We ran HSE06+SOC on conduction electrons in hafnium titanate (space group P-1, triclinic) (remark: The electrons are so heavy that they may hop rather than move in bands, which the calculation assumes) and found that its Seebeck coefficient at 300 K (doping 1e+18 per cm³) is -747 μV/K, its Seebeck coefficient at 300 K (doping 1e+19 per cm³) is -549 μV/K, its Seebeck coefficient at 300 K (doping 1e+20 per cm³) is -352 μV/K and its Seebeck coefficient at 300 K (doping 1e+21 per cm³) is -167 μV/K.
When CaMnSi₂O₆ (space group C2/c, monoclinic) is calculated with PBEsol+U, the highest polar longitudinal frequency is 1099 cm-1.
We ran DFT-r2SCAN on Ba₅(BO₃)₃F (space group Pnma, orthorhombic) (at 300 kelvin) and found that its frequency below which heat is carried in 100 nm grains (50%) is 39 cm-1 and its frequency below which heat is carried in 100 nm grains (90%) is 127 cm-1.
We ran DFT-r2SCAN on half-Heusler MgNiBi and found that its mean on site force constant (Mg) is 68 N/m, its mean on site force constant (Ni) is 85 N/m and its mean on site force constant (Bi) is 115 N/m.
When Y₂Co(SO₄)₂(TeO₃)₂ (space group P-1, triclinic) is calculated with r²SCAN+U, the mean on site force constant (Y) is 218 N/m, the mean on site force constant (Co) is 191 N/m, the mean on site force constant (Te) is 488 N/m, the mean on site force constant (S) is 1231 N/m and the mean on site force constant (O) is 302 N/m.
When Sr3Al2SnO9 (space group P-3m1) is calculated with DFT-r2SCAN (remark: may be too low, without LO-TO splitting), the highest phonon frequency is 785 cm-1.
We ran DFT-r2SCAN on yttrium phosphate (space group P2₁/c, monoclinic) (at 600 kelvin) and found that its lattice thermal conductivity within one 100 nm grain (a) is 2.1 W/(m K), its lattice thermal conductivity within one 100 nm grain (b) is 2.0 W/(m K) and its lattice thermal conductivity within one 100 nm grain (c) is 2.0 W/(m K).
When SrZn₂Ti₂O₇ (space group Imm2, orthorhombic) is calculated with DFT-r2SCAN, the calculated non-polar reference's band gap is 2.02 eV.
When La6Cu6O17 (space group C2/m) is calculated with DFT-r2SCAN, the volume is 14 Å³ per atom.
When Ca₂ZnMoO₆ (space group R3, rhombohedral) is calculated with DFT-r2SCAN, the vibrational free energy (50 K) is 61 meV/atom, the vibrational free energy (100 K) is 60 meV/atom, the vibrational free energy (200 K) is 50 meV/atom, the vibrational free energy (298 K) is 32 meV/atom, the vibrational free energy (600 K) is -59 meV/atom and the vibrational free energy (1000 K) is -236 meV/atom.
When antipolar orthorhombic zirconia (at 600 kelvin) is calculated with DFT-r2SCAN, the median free path (heat carriers) is 9.7 nm, the median speed (heat carriers) is 3.6 km/s and the median lifetime (heat carriers) is 2.7 ps.
Experimentally, PdCl2 (phase not stated) has a cohesive energy of 2.83 eV per atom (heats of formation) and a density of 4 g/cm³ (291 K). We ran r²SCAN+rVV10 on gamma-palladium(II) chloride and found that its energy above hull is 0.0 meV/atom, its cohesive energy is 3.07 eV/atom and its density is 4.53 g/cm³.
We ran r²SCAN+rVV10 and r²SCAN on Ba₂LuInSe₅ (space group Cmc2₁, orthorhombic) and found that its elastic constant (C11) is 90.5 GPa, its elastic constant (C12) is 23.2 GPa, its elastic constant (C13) is 32.3 GPa, its elastic constant (C22) is 56.3 GPa, its elastic constant (C23) is 28.5 GPa and its elastic constant (C33) is 63.4 GPa.
When aluminogermanate sodalite Li₄Al₃Ge₃O₁₂I is calculated with DFT-r2SCAN (remark: signs depend on the cell's orientation), the electrons' part of the Pockels coefficient (r41) is -0.44 pm/V.
We ran DFT-r2SCAN on Cu₃MgScSe₄ (space group P-43m, cubic) and found that its strongest Raman line is 141 cm-1, its strongest Raman line percent of area is 32, its strongest Raman line efficiency is 570 ×10⁻⁹ per cm per sr, its total Raman efficiency is 1800 ×10⁻⁹ per cm per sr and its mean electronic permittivity is 6.69.
We ran r²SCAN+rVV10 on PtGeS₃ (space group C2/m, monoclinic) (remark: without LO-TO splitting) and found that its highest zone-center phonon frequency is 430 cm⁻¹.